With hybrid DFT (HSE06), we obtain for P_O in alpha-quartz silica in P3221, #154 (net magnetization 1 μB (q = +2), 2 μB (q = +1), metastable geometry for q = +2) (remark: it has rearranged away from the named sites; the spin is unsure; a lower electronic state was found; one vibration describes it poorly; such values missed their lab check) a Huang–Rhys factor in charge state +2, starting from the geometry of charge state +1 of 49, an effective phonon energy ħΩ in charge state +2, along the +2/+1 configuration coordinate of 42 meV, a Huang–Rhys factor in charge state +1, starting from the geometry of charge state +2 of 160, an effective phonon energy ħΩ in charge state +1, along the +2/+1 configuration coordinate of 16 meV and an emission FWHM at 0 K for electron capture in charge state +2 of 0.65 eV. With HISS, we obtain for Te on O's site in monoclinic HfO2 in P21/c (on the O site with 4 Hf neighbours at a mean 2.20 Å, net spin 0 μB at charge +6 and 1 μB at charge +5) (remark: it has rearranged away from the named sites; one charge is never the lowest (negative U); an unsure charge correction; one vibration describes it poorly; such values missed their lab check) a Huang–Rhys factor in charge state +6, starting from the geometry of charge state +5 of 36, an effective phonon energy ħΩ in charge state +6, along the +6/+5 configuration coordinate of 53 meV, a Huang–Rhys factor in charge state +5, starting from the geometry of charge state +6 of 68, an effective phonon energy ħΩ in charge state +5, along the +6/+5 configuration coordinate of 34 meV and an emission FWHM at 0 K for electron capture in charge state +6 of 0.45 eV.